r²SCAN predicts that Ga9Ni2Tb3 in Immm, #71 has a ratio of the second-greatest to the greatest of the three principal plasma energies of 0.94, a share of sunlight that a flat surface absorbs of 42 %, a transmittance of daylight through a film 10 nm thick of 19 %, a plasmonic quality −ε1/ε2 at 633 nm of 0.00, a reflectance at 633 nm of 55 % and a contrast of the reflectance between polarisations at 633 nm of 4 points.

r²SCAN predicts that AuLiO2 in I4_122, #98 has a calculated band gap of 1.95 eV.

r²SCAN predicts that ilmenite KSbO3 has a shear modulus of 37 GPa and a Young's modulus of 95 GPa.

Boltzmann equation in the hybrid HSE06 gives TiHfN2 in P6_3/mmc, #194 (temperature: 300, grain: 20) (remark: without scattering by electrons; metallic, and in good metals electrons carry most of the heat; the lattice part leaves out scattering by electrons, so may be too high) a mean lattice thermal conductivity at 300 K by the Boltzmann equation in HSE06 of 39.20 W/(m K), a lattice thermal conductivity in its worst direction at 300 K by the Boltzmann equation in HSE06 of 25.73 W/(m K), a ratio of the best direction's lattice thermal conductivity to the worst's at 300 K by the Boltzmann equation in HSE06 of 1.78 and a mean lattice thermal conductivity in HSE06 at 300 K in grains of 20 nm of 9.14 W/(m K).

r²SCAN predicts that the (0 0 1) surface of t-ZrO2 has a surface energy of 1.39 J/m2. As measured, ZrO2 (tetragonal, P42/nmc) has a mean surface energy of 0.9 J/m² (powder, nanostructure, surface enthalpy, nanocrystalline, area from XRD crystallite size, oxide melt solution calorimetry).

r²SCAN gives Ca3Cu4Zn4 in I-43m a shear modulus of 28 GPa and a Young's modulus of 73 GPa.

r²SCAN predicts that Al5Si in P4/mmm has a net moment of 0.00 μB/atom.

r²SCAN gives K2CuTaSe4 in Fddd a bulk modulus of 20 GPa.